Formula & System & Method & Remark & Result \\
\hline
AbC AcB-stacked antiparallel bilayer HfSe2 & at 2 GPa vertical pressure, sites listed from the bottom up, capitals for anions & HSE06 on r2SCAN+rVV10 geometries & not checked against measurements & computed band gap 1.22 eV \\
single N-for-O substitution in an amorphous oxide with cation composition In:Ga:Zn = 1:1:4 & defect charge state 0, first coordination shell of N: 2 Ga at 1.90 and 1.91 Å, 1 Zn at 1.92 Å & r²SCAN & a learned potential made the glass & Bader charge of that N -1.16 e \\
surface reaction CHCCHC* + O* ⟶ CCHCC* + OH* on the Ir(211) slab & - & optB88-vdW//rev-vdW-DF2 & the same calculation in rev-vdW-DF2 missed its lab check & activation barrier from the separately adsorbed reactants 1.70 eV \\
amorphous In-Ga-Zn-O (In:Ga:Zn = 3:1:1) & Zn atom (neighbours O at 1.90, 1.92, 2.07 and 2.11 Å; nearest metal In at 3.08 Å; 4.74 Å from the defect) at an O vacancy holding two H (charge +1; as two H on metals; the missing O was bonded to 1 In and 3 Zn; nearest metals Zn at 2.0 Å, Zn at 2.1 Å, In at 2.2 Å, Zn at 2.8 Å and Zn at 3.3 Å) & r²SCAN & a learned potential made the glass; the structure isn't a minimum in HSE06; the isotropic part lacks core polarization; this form is never the stable one in HSE06 & isotropic ⁶⁷Zn hyperfine coupling -9.7 MHz; principal ⁶⁷Zn hyperfine value (smallest in size) -7.3 MHz; principal ⁶⁷Zn hyperfine value (middle in size) -9.5 MHz; principal ⁶⁷Zn hyperfine value (largest in size) -12.4 MHz \\
Cu2O(100) slab with 5.6 bridge-bonded OH per nm² (native Cu oxide model) & reaction Ru(EtCp)(dmpd) → C14H19Ru* + H* (by C-H scission; Ru(EtCp)(dmpd) = (2,4-dimethylpentadienyl)(ethylcyclopentadienyl)ruthenium), 1.43 nm² of surface per supercell & r2SCAN+rVV10 & - & length of the new H-O bond in the product 0.98 Å; length of the new C-Cu bond in the product 1.87 Å \\
oxidation of the Si–Si bond in the silicon cluster model SiH2(SiH3)-SiH3 by ClO⁻ in aqueous solution & 3 additional explicit water molecules, 1 M etchant, stepwise oxidation & ωB97M-V/SMD//B3LYP-D4 & this method missed its lab check & Gibbs energy of the reactant complex relative to the separated reactants (25 °C) 39.5 kJ/mol; Gibbs energy of the first transition state relative to the separated reactants (Si-O forms, 25 °C) 51.3 kJ/mol; Gibbs energy of the intermediate relative to the separated reactants (adduct, 25 °C) 44.4 kJ/mol; Gibbs energy of the second transition state relative to the separated reactants (Si-O forms, Si-Si breaks and O-Cl breaks, 25 °C) 60.1 kJ/mol; Gibbs energy of the product complex relative to the separated reactants (25 °C) -445.4 kJ/mol \\
F-for-O substitution in amorphous Ga-Zn oxide with 1 Ga to every 5 Zn & at an O site with original bond lengths of 1.82 and 1.84 Å (Ga–O) and 1.98 Å (Zn–O) & HSE06 (relaxed in HSE06) & a learned potential made the glass; not checked against measurements; one site in one model; the ion has left its site, so it's more like an interstitial near a neutral vacancy & transition level below conduction band (+1/-1) -0.14 eV \\
bare (001)-oriented monoclinic HfO2 surface & ordered monolayer of the sulfonic acid C18H38O3S (R-SO3H → RSO3* + H*, R = octadecyl, H* on a surface anion), coverage 2.53 molecules nm⁻², 2 per surface cell & r2SCAN+rVV10 on rev-vdW-DF2 geometries & not checked against measurements; includes a rearrangement of the surface & reaction energy per molecule (from the uncoated surface and the gas, negative if favourable) -4.69 eV \\
methylated a-SiO2 slab modeling SiOCH, bearing 2.8 Si-CH3 groups and 1.4 OH groups per nm² & H2O adsorbed on a full inhibitor layer of acetic acid (bound by AcOH + OH* → C2H3O2* + H2O; 0.7 per nm²), 1.45 nm² of surface per supercell & r2SCAN+rVV10 & this method missed its lab check on layers' densities and losses; one patch of a glass that a learned potential made; the slab may have a lower form & molecular adsorption energy (negative if bound) -0.52 eV \\
amorphous InGaZnO4 of low density (4.75 g/cm³) & O atom (bonded to 1 In and 2 Zn; 2.96 Å from the defect) at an O vacancy holding one H (charge +1; as H on metal; the missing O was bonded to 2 Ga and 1 Zn; nearest metals Ga at 1.7 Å, Ga at 1.9 Å, Zn at 2.3 Å, Ga at 3.6 Å and In at 3.8 Å) & r²SCAN & not checked against measurements; a learned potential made the glass; without the cell's charged background, about 0.2 eV higher per unit of positive charge; with the core hole its sign may differ & initial-state O 1s binding-energy shift (relative to its element's mean in the defect-free film) -0.19 eV; initial-state O 1s binding-energy shift (relative to the same atom without the defect) 0.09 eV \\
LiF (100) surface & reaction Li* + F* + Si(CH3)3(OCH3)(g) → Li(OCH3)* + SiF(CH3)3(g) at a top Li atom (originally bonded to 5 F), periodic surface cell, 1.18 nm² in area & r2SCAN+rVV10 & not checked against measurements & reaction energy of the ligand's uptake 0.47 eV \\
inward diffusion of O at the Ni/Si-terminated NiSi(111) surface & axes b < a < c, the most weakly bound atom of an adsorbed layer of 5.2 O atoms/nm² (4 per cell), with the others left on the surface, from its most stable site up to 2.15 Å deep to that 2.15 to 4.3 Å deep & RPBE + harmonic transition-state theory on rescaled rev-vdW-DF2 geometries and vibrations & not checked against measurements; the layer reconstructs the surface, and other reconstructions may be lower; a lower route may have been missed & log10 of the rate constant in s⁻¹ (200 °C) -5.7; log10 of the rate constant in s⁻¹ (300 °C) -2.3; log10 of the rate constant in s⁻¹ (400 °C) 0.0 \\
single Sn atom on unsupported 1H-phase TaS2 monolayer with one substitutional O at an upper-face S site & - & r2SCAN+rVV10 on rev-vdW-DF2 geometries & this method missed its lab check; noisy, as this method makes the sheet falsely magnetic & binding energy (at its deepest site, against the free atom, positive if bound) 3.78 eV; energy relative to the free atom (at the transition state for passing through) 2.00 eV; energy relative to an adatom on the pristine sheet (at its deepest site) -0.24 eV; energy relative to an adatom on the pristine sheet (at the transition state for passing through) 5.54 eV \\
SiMe4 adsorbed on β-Si3N4(0001) with 6.0 OH and 6.0 NH per nm² & coverage 0.67 per nm², intact & r2SCAN+rVV10 & the surface is metastable, as it has a lower form & net Bader charge on the adsorbate 0.01 e; vacuum level shift on adsorption -0.13 eV \\
pristine Cu(111) & reaction [C4H9O3P]H* + Hf(NMe2)4 → [C4H9O3P]Hf(NMe2)3* + HNMe2 (Hf(NMe2)4 = tetrakis(dimethylamido)hafnium) at a full inhibitor layer of butylphosphonic acid (bound by BuPO3H2 → PC4H10O3* + ½ H2; 5.4 per nm²), at a gas pressure of 10 Pa, in a 1.48 nm² simulation cell & transition-state theory on optB88-vdW//r2SCAN+rVV10 & not checked against measurements; from a constrained structure, not a true saddle; with estimated vibrations & Arrhenius activation energy of the reaction from the adsorbed state (250 °C) 2.61 eV; log10 of the rate constant of the reaction from the adsorbed state in s⁻¹ (250 °C) -15.2; log10 of the reaction probability per collision (250 °C) -28.2 \\
180° domain wall on the (10-10) plane in wurtzite Ga0.630Sc0.370N & zigzag inversion domain boundary (IDB*), single random configuration of 216 sites & r2SCAN on r2SCAN+rVV10 geometries & not checked against measurements & wall energy 188 mJ/m²; mean barrier for the wall to move one step, held flat 305 mJ/m² \\